First-principles data

| Compound | Symmetry | Functional | Result |
|---|---|---|---|
| NaTlB2Cl8 | R-3 | r²SCAN+rVV10 shifted to the HSE06 gap | onset of direct absorption at 1 per μm 6.66 eV; calculated onset above band gap 0.09 eV; onset of direct absorption at 10 per μm 6.67 eV; direct absorption at 589 nm 0.00 per μm; efficiency of an ideal solar cell 0.5 μm thick by direct absorption 0.0 % |
| Sr3Ni2Zn2As4 | P-3m1 | r²SCAN | mean Bader basin volume (Sr) 18.9 Å³; mean Bader basin volume (Ni) 18.5 Å³; mean Bader basin volume (Zn) 15.2 Å³; mean Bader basin volume (As) 29.0 Å³ |